Calculated properties

monoclinic WNb<sub>2</sub>Sc<sub>3</sub>C<sub>6</sub> [C2/m]
functional: r2SCAN meta-GGA
cell volume per atom: 11.5 A^3/atom

tetragonal CuFeLa<sub>2</sub>C [P4/mmm]
functional: r2SCAN meta-GGA
avg. Im ε<sub>inter</sub> for λ from 800 to 2500 nm: 29

CuSiF6 [P-1]
functional: r2SCAN meta-GGA
stiffness matrix element C<sub>11</sub>: 85.9 GPa
stiffness matrix element C<sub>12</sub>: 1.4 GPa
stiffness matrix element C<sub>13</sub>: 37.4 GPa
stiffness matrix element C<sub>22</sub>: 63.7 GPa
stiffness matrix element C<sub>23</sub>: 34.8 GPa
stiffness matrix element C<sub>33</sub>: 125 GPa

CaAu2Zn2 [I4/mmm]
functional: r2SCAN meta-GGA
distance between the nearest gold and zinc atoms: 2.62 Å
distance between the nearest calcium and gold atoms: 3.18 Å